Compound & Symmetry & Theory & Remark & Formation energy [eV/atom] & experiment \\
\hline
rock-salt GaN & Fm$\bar{3}$m & r2SCAN+D3(BJ) & doubtful: it includes the strain energy of another functional's geometry & -0.28 & GaN (P63mc): formation enthalpy -37.7 kcal/mol, or -0.817 eV/atom (standard heat of formation extracted from N2 equilibrium pressure curve, equilibrium N2 pressure) \\
rhombohedral YAlPAs & R3m & GGA-PBEsol & - & -0.68 & - \\
K3Au2Br & P4/mmm & r²SCAN & - & -0.88 & - \\
tetragonal MgHg$_{2}$Zn$_{2}$Se$_{5}$ & I$\bar{4}$m2 & SCAN & doubtful: it includes the strain energy of another functional's geometry & -0.66 & - \\
tetragonal ordered PdIn$_{0.5}$Ga$_{0.5}$ & P4/mmm & N12 & - & -0.63 & - \\
hexagonal RuAu$_{3}$ & P$\bar{6}$m2 & GGA-PBEsol & - & 0.28 & - \\
monoclinic GaAl$_{2}$BAs$_{4}$ & Pm & r²SCAN & - & -0.34 & - \\
tetragonal CdNiOS & P4/nmm & LDA & doubtful: it includes the strain energy of another functional's geometry & -0.61 & - \\
trigonal SrLaAu$_{2}$P$_{2}$ & P$\bar{3}$m1 & PET-OMAD-S (machine-learned potential) & - & -1.01 & - \\
monoclinic Ac$_{4}$N$_{2}$O$_{2}$BrCl & Cm & r²SCAN & - & -2.62 & - \\
monoclinic Mg$_{4}$Pb$_{2}$Se$_{5}$S & C2/m & GGA-PBEsol & - & -1.01 & - \\
rhombohedral NaInSe$_{2}$ & R$\bar{3}$m & PET-OMat-S (machine-learned potential) & - & -0.80 & - \\